| compound | space group | system | functional | remark | result |
|---|---|---|---|---|---|
| TlGaTe2 | - | sheet, +0.75% in-plane uniaxial strain perpendicular to the shortest lattice vector | PBEsol | doubtful | conduction band minimum below the vacuum level 4.12 eV |
| ScGaSi2O7 | C2 | - | LDA | - | average electron effective mass 0.65 m0 |
| PtNiCu3 | R3m | biaxial ε_∥ = +2%, (0001) plane | PBEsol | - | lattice parameter along the a axis 2.662 Å; c-axis length 30.39 Å; crystallographic density D_x 11.87 g/cc; nearest-neighbor distance averaged over all atoms 2.504 Å; shortest bond length from Pt to its first coordination sphere 2.616 Å; longest Pt–neighbour distance in the first coordination sphere 2.662 Å |
| ordered Hf0.5Zr0.5Se2 | C2/m | - | PET-OMat-S+D3(BJ) (machine-learned potential) | - | wavenumber of the lowest-lying optical phonon at the Brillouin zone centre (negative if imaginary) 62.94 cm^-1 |
| Pb6C5Ge | P3m1 | - | SevenNet-0 (machine-learned potential) | doubtful: it includes the strain energy of another functional's geometry | formation enthalpy 1.39 eV per atom |
| Mn3NiSb3As5 | Pm | - | PBE | not the ground state | density of states within about 0.4 eV of the Fermi energy 0.569 states/eV per atom; spin polarization P close to the Fermi level -42.44 %; largest atomic spin magnetic moment 1.138 Bohr magnetons |
| Cu3In2ScO6 | C2/m | - | r²SCAN | doubtful: it includes the strain energy of another functional's geometry | formation enthalpy -1.72 eV per atom |
| Ba2SbVO6 | P4/mmm | spins alternating (001) planes | PBE | doubtful: the average over energy may be far from the value at the Fermi level itself, and can even change the other way | density of states within about 0.4 eV of the Fermi energy 0.291 states/eV per atom |
| Sn3GeO8 | C2/m | -2.4% uniaxial strain along [010], other dimensions held | PBE | - | reciprocal of the direction-averaged inverse hole effective mass 1.548 m0 |
| Ge4SnC3 | P3m1 | +1.5% biaxial strain in the (0001) plane | PET-OMat-S (machine-learned potential) | - | average volume per atom 16.5 Å³ per atom |
| TiGe2O6 | C2 | - | PBE | - | shortest bond length from Ge to its first coordination sphere 1.754 Å; longest Ge–neighbour distance in the first coordination sphere 1.774 Å |
| Mn2InB2 | Cmmm | - | PBEsol | - | lattice parameter along the a axis 2.863 Å; lattice parameter b 12.41 Å; c-axis length 2.866 Å; crystallographic density D_x 8.030 g/cc; nearest-neighbor distance averaged over all atoms 2.062 Å; shortest bond length from In to its first coordination sphere 2.617 Å |